DFT results

crystal	symmetry	theory	result	observed
Al4Cu3Mn	P4/mmm	PBEsol	elastic modulus C13 120.8 GPa; elastic modulus C33 160.4 GPa; elastic modulus C44 106.8 GPa; maximum local spin moment 1.246 Bohr magnetons; Poisson's ratio ν_H in the Hill approximation 0.303; polycrystalline longitudinal sound velocity 6.242 km s⁻¹	-
K2RbH2F	I4/mmm	PBEsol	elastic modulus C13 7.98 GPa; elastic modulus C33 40.02 GPa; elastic modulus C44 10.20 GPa; Poisson's ratio ν_H in the Hill approximation 0.235; polycrystalline longitudinal sound velocity 3.919 km s⁻¹; polycrystalline shear wave velocity 2.307 km s⁻¹	-
AlPt2Mg	P4/mmm	PBEsol	elastic modulus C13 129.4 GPa; elastic modulus C33 218.4 GPa; elastic modulus C44 81.41 GPa; Poisson's ratio ν_H in the Hill approximation 0.312; polycrystalline longitudinal sound velocity 4.496 km s⁻¹; polycrystalline shear wave velocity 2.351 km s⁻¹	-
CaPS3	R-3	rVV10	elastic modulus C13 10.13 GPa; elastic modulus C33 29.93 GPa; elastic modulus C44 8.92 GPa; Poisson's ratio ν_H in the Hill approximation 0.263	-
Co2RuScC	P4/mmm	PBEsol	elastic modulus C13 125.7 GPa; elastic modulus C33 522.9 GPa; elastic modulus C44 107.0 GPa; maximum local spin moment 0.510 Bohr magnetons; Poisson's ratio ν_H in the Hill approximation 0.276; polycrystalline longitudinal sound velocity 7.153 km s⁻¹	-
Co3Rh	P63/mmc	PBEsol	elastic modulus C13 129.9 GPa; elastic modulus C33 442.4 GPa; elastic modulus C44 106.1 GPa; maximum local spin moment 1.721 Bohr magnetons; Poisson's ratio ν_H in the Hill approximation 0.296; polycrystalline longitudinal sound velocity 5.967 km s⁻¹	-
Ge2Bi2Se5	P-3m1	LDA	elastic modulus C13 35.79 GPa; elastic modulus C33 69.72 GPa; elastic modulus C44 45.79 GPa; Poisson's ratio ν_H in the Hill approximation 0.232	-
Sr2AsCl	R-3m	PBEsol	elastic modulus C13 19.26 GPa; elastic modulus C33 39.22 GPa; elastic modulus C44 18.89 GPa; Poisson's ratio ν_H in the Hill approximation 0.247; polycrystalline longitudinal sound velocity 3.775 km s⁻¹; polycrystalline shear wave velocity 2.188 km s⁻¹	-
ordered TiPtGe0.6Si0.4	R3m	PBEsol	elastic modulus C13 112.5 GPa; elastic modulus C33 291.4 GPa; elastic modulus C44 60.22 GPa; Poisson's ratio ν_H in the Hill approximation 0.326	-
Co4Fe3Ge2	P-3m1	PBEsol	elastic modulus C13 120.9 GPa; elastic modulus C33 394.3 GPa; elastic modulus C44 76.73 GPa; maximum local spin moment 2.783 Bohr magnetons; Poisson's ratio ν_H in the Hill approximation 0.323; polycrystalline longitudinal sound velocity 6.048 km s⁻¹	-
MgFe4Rh5	P4/mmm	r2SCAN	elastic modulus C13 131.7 GPa; elastic modulus C33 279.8 GPa; elastic modulus C44 115.0 GPa; maximum local spin moment 3.477 Bohr magnetons; Poisson's ratio ν_H in the Hill approximation 0.278; polycrystalline longitudinal sound velocity 5.863 km s⁻¹	-
GaPtSr	P-6m2	PBEsol	elastic modulus C13 43.50 GPa; elastic modulus C33 62.52 GPa; elastic modulus C44 24.08 GPa; Poisson's ratio ν_H in the Hill approximation 0.369; polycrystalline longitudinal sound velocity 3.352 km s⁻¹; polycrystalline shear wave velocity 1.525 km s⁻¹	-
MoBi6O12	R-3	PBEsol	elastic modulus C13 57.28 GPa; elastic modulus C33 207.3 GPa; elastic modulus C44 29.21 GPa; Poisson's ratio ν_H in the Hill approximation 0.344	-
Ba2VS4	I4/mmm	PBEsol	elastic modulus C13 34.86 GPa; elastic modulus C33 113.3 GPa; elastic modulus C44 24.26 GPa; maximum local spin moment 0.707 Bohr magnetons; Poisson's ratio ν_H in the Hill approximation 0.291; polycrystalline longitudinal sound velocity 4.871 km s⁻¹	-
CaLaCo4P4	P4/mmm	PBEsol	elastic modulus C13 97.85 GPa; elastic modulus C33 135.3 GPa; elastic modulus C44 93.87 GPa; maximum local spin moment 0.484 Bohr magnetons; Poisson's ratio ν_H in the Hill approximation 0.257; polycrystalline longitudinal sound velocity 5.955 km s⁻¹	-
ordered MgSe0.8Te0.2	I-4m2	rVV10	elastic modulus C13 37.68 GPa; elastic modulus C33 53.10 GPa; elastic modulus C44 21.66 GPa; Poisson's ratio ν_H in the Hill approximation 0.344; polycrystalline longitudinal sound velocity 4.374 km s⁻¹; polycrystalline shear wave velocity 2.131 km s⁻¹	-
PdNi2	P-3m1	PBEsol	elastic modulus C13 133.8 GPa; elastic modulus C33 366.6 GPa; elastic modulus C44 73.29 GPa; maximum local spin moment 0.753 Bohr magnetons; Poisson's ratio ν_H in the Hill approximation 0.322; polycrystalline longitudinal sound velocity 5.664 km s⁻¹	-
CuAg3	R-3m	PBEsol	elastic modulus C13 91.01 GPa; elastic modulus C33 201.1 GPa; elastic modulus C44 34.61 GPa; Poisson's ratio ν_H in the Hill approximation 0.366; polycrystalline longitudinal sound velocity 4.125 km s⁻¹; polycrystalline shear wave velocity 1.897 km s⁻¹	-
CuAu2Sr	R-3m	PBEsol	elastic modulus C13 37.14 GPa; elastic modulus C33 84.12 GPa; elastic modulus C44 22.26 GPa; Poisson's ratio ν_H in the Hill approximation 0.309; polycrystalline longitudinal sound velocity 3.165 km s⁻¹; polycrystalline shear wave velocity 1.665 km s⁻¹	-
CuNiCo	P4mm	r2SCAN	elastic modulus C13 145.0 GPa; elastic modulus C33 258.3 GPa; elastic modulus C44 118.2 GPa; maximum local spin moment 1.976 Bohr magnetons; Poisson's ratio ν_H in the Hill approximation 0.381; polycrystalline longitudinal sound velocity 5.301 km s⁻¹	-
AuCo8	I4/mmm	r2SCAN	elastic modulus C13 170.9 GPa; elastic modulus C33 281.3 GPa; elastic modulus C44 132.5 GPa; maximum local spin moment 1.942 Bohr magnetons; Poisson's ratio ν_H in the Hill approximation 0.306; polycrystalline longitudinal sound velocity 5.497 km s⁻¹	-
Ti2Ru3Sb2	R3m	PBEsol	elastic modulus C13 129.9 GPa; elastic modulus C33 312.2 GPa; elastic modulus C44 82.79 GPa; Poisson's ratio ν_H in the Hill approximation 0.301; polycrystalline longitudinal sound velocity 5.849 km s⁻¹; polycrystalline shear wave velocity 3.118 km s⁻¹	-
SnCdO3	R3c	PBEsol	elastic modulus C13 109.6 GPa; elastic modulus C33 197.6 GPa; elastic modulus C44 72.16 GPa; Poisson's ratio ν_H in the Hill approximation 0.308; polycrystalline longitudinal sound velocity 5.901 km s⁻¹; polycrystalline shear wave velocity 3.108 km s⁻¹	SnCdO3 (perovskite structure, Pnma): longitudinal speed of sound 6.33 km/s (polycrystal), transverse speed of sound 3.38 km/s (polycrystal)
CoVSrP2	I-4m2	PBEsol	elastic modulus C13 64.59 GPa; elastic modulus C33 92.69 GPa; elastic modulus C44 46.51 GPa; maximum local spin moment 0.368 Bohr magnetons; Poisson's ratio ν_H in the Hill approximation 0.324; polycrystalline longitudinal sound velocity 5.056 km s⁻¹	-
SrMnRhGe2	I-4m2	PBEsol	elastic modulus C13 63.59 GPa; elastic modulus C33 122.7 GPa; elastic modulus C44 64.43 GPa; maximum local spin moment 2.620 Bohr magnetons; Poisson's ratio ν_H in the Hill approximation 0.248; polycrystalline longitudinal sound velocity 4.775 km s⁻¹	-
BiAgPd4Ni2	P4/mmm	r2SCAN	elastic modulus C13 128.2 GPa; elastic modulus C33 189.7 GPa; elastic modulus C44 58.77 GPa; maximum local spin moment 0.674 Bohr magnetons; formation energy referenced to the P4/mmm phases of Pd6AgBi and Ni6AgBi 33.21 meV atom⁻¹; Poisson's ratio ν_H in the Hill approximation 0.363	-
ordered ZnS0.25Te0.75	I-42m	PBEsol	elastic modulus C13 45.66 GPa; elastic modulus C33 78.89 GPa; elastic modulus C44 35.80 GPa; Poisson's ratio ν_H in the Hill approximation 0.298; polycrystalline longitudinal sound velocity 4.079 km s⁻¹; polycrystalline shear wave velocity 2.186 km s⁻¹	-
AuMg2Ba	R3m	PBEsol	elastic modulus C13 19.05 GPa; elastic modulus C33 34.21 GPa; elastic modulus C44 10.52 GPa; Poisson's ratio ν_H in the Hill approximation 0.318; polycrystalline longitudinal sound velocity 3.007 km s⁻¹; polycrystalline shear wave velocity 1.554 km s⁻¹	-
ordered Ga0.8Al0.2P0.6As0.4	R3m	PBEsol	elastic modulus C13 38.19 GPa; elastic modulus C33 160.4 GPa; elastic modulus C44 41.79 GPa; Poisson's ratio ν_H in the Hill approximation 0.249; empirical Vickers hardness estimate 7.180 GPa; polycrystalline longitudinal sound velocity 5.749 km s⁻¹	-
ScZrZn2	P4/mmm	PBEsol	elastic modulus C13 86.89 GPa; elastic modulus C33 124.0 GPa; elastic modulus C44 75.24 GPa; Poisson's ratio ν_H in the Hill approximation 0.312; polycrystalline longitudinal sound velocity 5.010 km s⁻¹; polycrystalline shear wave velocity 2.621 km s⁻¹	-
ordered Cs0.5K0.5CdP	P-3m1	PBEsol	elastic modulus C13 10.57 GPa; elastic modulus C33 37.03 GPa; elastic modulus C44 14.26 GPa; Poisson's ratio ν_H in the Hill approximation 0.237; polycrystalline longitudinal sound velocity 3.734 km s⁻¹; polycrystalline shear wave velocity 2.193 km s⁻¹	-
Pt4CoFe3	P4/mmm	PBEsol	elastic modulus C13 175.8 GPa; elastic modulus C33 346.9 GPa; elastic modulus C44 133.2 GPa; maximum local spin moment 2.889 Bohr magnetons; Poisson's ratio ν_H in the Hill approximation 0.295; polycrystalline longitudinal sound velocity 4.975 km s⁻¹	-